Calculated properties

When hexagonal YAuIn (space group No. 189) is calculated with the Boltzmann equation for a metal (on r2SCAN's electron-phonon coupling, with PBEsol's spin-orbit correction), the electron mean free path λ at 300 K (r2SCAN, with any SOC correction) is 6.9 nm, the phonon-limited electrical resistivity at 300 K (r2SCAN, including any spin-orbit correction) is 41.14 μΩ·cm, the electrical resistivity of a square nanowire 8 nm wide at 300 K (r2SCAN, with any SOC correction) is 21.2 μΩ·cm, the Drude scattering time τ at 300 K is 11.1 fs, the r2SCAN electrical resistivity anisotropy ratio (max/min, including any SOC correction) is 7.69 and the phonon-limited resistivity at 300 K along the most conductive direction (r2SCAN, with any spin-orbit correction) is 17.28 μΩ·cm.

We ran r2SCAN on a (01-15) slab of rhombohedral V5Ga2C3 (space group No. 166) and found that its surface energy is 2.22 J/m^2.

We ran r2SCAN, for the best-conducting or the mean polarisation on SrPtSn (space group Pnma) (wavelength: 827, thickness: 10) (remark: above a zero of ε1 at 2.42 eV that is too damped to count) and found that its lowest plasmon energy (best-conducting or mean polarization) is 12.03 eV.

We ran DD-r2SCANH with spin-orbit coupling on Lu2Hf2O7 (space group C2/m) and found that its excess of the smallest direct bandgap over the fundamental bandgap at the DD-r2SCANH level is 0.20 eV.